{"formula": "pristine Cu₂O(111)", "case": "ordered monolayer of the thiol C4H10S (R-SH → RS* + H*, R = butyl, H* on a surface anion), grafting density 4.84 molecules/nm², 3 per simulation cell", "xc": "BEEF-vdW on rev-vdW-DF2 geometries", "remark": "not checked against measurements; a non-stoichiometric surface may be more stable; the molecules pull a cation off the surface, and may etch it", "monolayer formation energy per molecule from the uncoated substrate and the vapor (negative values favorable) [eV]": -1.66}
{"formula": "Mo deposition on an Mo(110) substrate by thermal ALD with sequential exposures to MoF₆ and then NH₃", "case": "doses: 10 Pa for 2 s then 100 Pa for 10 s, with 5 s purges", "xc": "a mean-field microkinetic model on r2SCAN+rVV10//rev-vdW-DF2 (worse than guessing on published processes)", "remark": "this model missed its lab check; no growth of Mo, with solid MoN favoured; that may be false, as this functional puts deposition too far uphill", "net growth per cycle of molybdenum at a deposition temperature of 200 °C [atoms/nm²]": 0.00}
{"formula": "amorphous HfO2 on amorphous InGa3Zn2O8", "case": "O atom (bonded to 1 Ga at 1.75 Å, 1 Zn at 2.00 Å and 1 In at 2.08 Å; 3.0 Å from the defect's centre; 1.8 Å into the amorphous InGa3Zn2O8 from the interface) at an O vacancy with added F (charge +1; 0.8 Å into the amorphous InGa3Zn2O8 from the interface) in a stack", "xc": "r2SCAN ΔSCF on HSE06 geometries", "remark": "atoms' shifts narrowly missed their lab check; one small model of the interface; includes a wider rearrangement of the stack", "ΔE_B(O 1s) referenced to the average line position inside the a-InGa₃Zn₂O₈ layer without the defect [eV]": -0.07}
{"formula": "L12 NbZn₃", "xc": "r2SCAN+rVV10//rev-vdW-DF2", "remark": "not checked against measurements", "harmonic-level free energy change on formation from the elements at 200 °C [eV atom⁻¹]": -0.168, "harmonic-level free energy change on formation from the elements at 300 °C [eV atom⁻¹]": -0.160, "harmonic-level free energy change on formation from the elements at 400 °C [eV atom⁻¹]": -0.151}
{"formula": "gaseous Ir(OMe)2", "case": "name: dimethoxoiridium", "xc": "binary-encounter-Bethe (BEB) theory on Hartree-Fock orbitals with an ωB97M-V threshold", "remark": "not checked against measurements; Hartree-Fock's electronic state may differ from DFT's; a ground state's spin is unsure", "total electron impact ionisation cross-section at 10 eV [Å²]": 0.206, "total electron impact ionisation cross-section at 12 eV [Å²]": 0.650, "total electron impact ionisation cross-section at 15 eV [Å²]": 1.95, "total electron impact ionisation cross-section at 20 eV [Å²]": 4.61, "total electron impact ionisation cross-section at 30 eV [Å²]": 8.93, "total electron impact ionisation cross-section at 50 eV [Å²]": 12.8}
{"formula": "V2AlC MAX phase", "sg": "P63/mmc", "xc": "RPBE + Boltzmann transport", "remark": "the same calculation in r2SCAN missed its lab check", "phonon-limited electrical resistivity along a at 373 K [μΩ-cm]": 19.5, "ρ_c(373 K), phonon-limited [μΩ-cm]": 72.9, "phonon-limited electrical resistivity at 373 K, averaged over directions [μΩ-cm]": 25.8}
{"formula": "reaction cyclo[CH2CH2CH2CH2CH2]* → cyclo[CH2CH2CH2CH2CH]* + H* on Si-terminated ZrSi2(021) (axes c < a < b)", "xc": "optB88-vdW//rev-vdW-DF2", "remark": "the same calculation in rev-vdW-DF2 missed its lab check; the barrier may be too low, as DFT didn't follow the whole path", "transition-state energy relative to the adsorbed reactant [eV]": 1.22, "E_a,app (from the gas-phase reactant) [eV]": 0.72}
{"formula": "gas-phase reaction SnMe3(NSi2H6) → SnMe3 + NSi2H6", "case": "NSi2H6: disilylamido", "xc": "a collision-limit estimate on PBE0-D3(BJ)", "remark": "not checked against measurements", "log10 k_∞ (s⁻¹), upper bound, 200 °C": -19.6, "log10 k_∞ (s⁻¹), upper bound, 300 °C": -12.8, "log10 k_∞ (s⁻¹), upper bound, 400 °C": -8.0}
{"formula": "antipolar Pbca-HfO₂ with 6.25% of the host cations replaced by silicon", "case": "coherent with the (111) plane of the polar phase at 0% biaxial strain, in its own most stable orientation, one SQS supercell (Hf₃₀Si₂O₆₄)", "xc": "LDA", "remark": "not checked against measurements", "ΔE vs. polar Pca21 film [meV per formula unit]": 11.7}
{"formula": "a-SiO₂ with an OH site density of 4.1 sites/nm²", "case": "reaction O-[C3H9Si]* + Hf(OiPr)4 → O-Hf(OiPr)3* + [C3H9Si]OiPr (Hf(OiPr)4 = tetraisopropoxohafnium) at a full inhibitor layer of (dimethylamino)trimethylsilane (bound by SiMe3(NMe2) + H* → SiC3H9* + C2H7N; 2.8 per nm²), slab cell with a surface area of 1.45 nm²", "xc": "optB88-vdW//r2SCAN+rVV10", "remark": "not checked against measurements; one patch of a glass that a learned potential made; the separated products may be too high; the slab has a lower form", "reaction energy including product desorption, relative to the separated reactants [eV]": -0.46}
{"formula": "isolated system of one neutral chromium atom and one neutral antimony atom", "case": "ΔE = E_pair − ΣE_atom, lowest electronic state identified", "xc": "scalar-relativistic PBE0", "remark": "not checked against measurements", "interaction energy at a separation of 0.7 Å [eV]": 618.8, "interaction energy at a separation of 0.8 Å [eV]": 384.2, "interaction energy at a separation of 0.9 Å [eV]": 250.9, "interaction energy at a separation of 1 Å [eV]": 166.6, "interaction energy at a separation of 1.1 Å [eV]": 110.7, "interaction energy at a separation of 1.2 Å [eV]": 72.79}
{"formula": "bare W(110) versus amorphous Si3N4 with 4.3 NH2 and 4.3 NH per nm²", "case": "initial uptake of HfCl4 after the inhibitor 2,2,6,6-tetramethyl-3,5-heptanedione (enol) (100 Pa; a full layer wherever it stays), precursor at 10 Pa", "xc": "transition-state theory on optB88-vdW//r2SCAN+rVV10 (no better than guessing on published processes)", "remark": "r2SCAN+rVV10 missed its lab check on sticking probabilities; first steps on ideal surfaces, not a film's selectivity; one patch of a glass that a learned potential made; the limits are for a further step that takes 1 s or no time; the slab has a lower form; this approach missed its lab check on selectivity; uptake on Si3N4 may be too high; uptake on W(110) is rough", "lower limit of log10 of the uptake-rate ratio W(110)/Si₃N₄ at 250 °C": 19.0, "lower limit of log10 of the uptake-rate ratio W(110)/Si₃N₄ at 350 °C": 14.1, "upper estimate of log10 of the uptake rate on W(110) relative to Si₃N₄ at 250 °C": 20.1, "upper estimate of log10 of the uptake rate on W(110) relative to Si₃N₄ at 350 °C": 17.1}